Simulation summary

| crystal | symmetry | case | method | remark | result |
|---|---|---|---|---|---|
| alpha-quartz silicon(IV) oxide | - | Ge_Si, charge -1, spin 1/2, about C1 symmetry, nucleus: O with 1 Si at 1.59 Å and 1 Ge at 1.80 Å, 1.8 Å from the atom with the most spin | hybrid DFT (HSE06) | a lower, rearranged state exists | net p spin on the atom (in its PAW sphere) 0.020 electrons |
| TiAl3 | I4/mmm | Sn on Al's site, the lowest of the inequivalent sites, rich limits set by the pure elements or spontaneous vacancies, ignoring other compounds | optB86b-vdW on r²SCAN geometries | not checked against measurements | solution energy (Ti-rich, Sn from bulk Sn) -0.18 eV; solution energy (Al-rich, Sn from bulk Sn) 0.36 eV |
| gas-phase CHF2O fragmenting into CHF2 and atomic oxygen | - | parent molecule: difluoromethoxy radical | B2GP-PLYP-D3(BJ)//ωB97X-D3(BJ) | not checked against measurements | bond dissociation energy at 0 K 4.11 eV |
| tungstic oxide | P21/c, no. 14 | C_W | DFT (r2SCAN) | - | distance from the C atom to its nearest neighbour, O (charge +2) 1.27 Å; displacement of the C atom from the lattice site (charge +2) 1.52 Å; distance from the C atom to its nearest neighbour, O (charge -2) 1.27 Å; displacement of the C atom from the lattice site (charge -2) 1.24 Å |